Simulation summary

substrate-free ZrO2 film with a thickness of 6 cation layers, cut parallel to the (100) plane of the polar Pca21 crystal, polar axis c, 1×2 cell, bare, doped with 1 Al for Zr and 1 interstitial H per 51 Å² cell, dopants in the middle layers | r2SCAN on r2SCAN+rVV10 geometries (remark: not checked against measurements; the doped film is only metastable) | ΔE_sol(Al) (corundum + H2O in, monoclinic ZrO2 out): 0.527 eV per Al | magnitude of the doping-induced change in the vacuum-level step: 0.07 eV
freestanding (101)-oriented tetragonal HfO2 (P42/nmc) thin film with a thickness of 6 cation layers, indexed on a 3.6 × 3.6 × 5.2 Å cell, bare, doped with 1 Al for Hf and 1 interstitial H per 45 Å² cell, dopants in the outermost cation layer | r2SCAN on r2SCAN+rVV10 geometries (remark: not checked against measurements; includes the doped film's leaving its phase) | ΔE_sol(Al) (corundum + H2O in, monoclinic HfO2 out): -1.321 eV per Al | doping-induced shift of the dopant-side vacuum level relative to the far-side vacuum level: -2.78 eV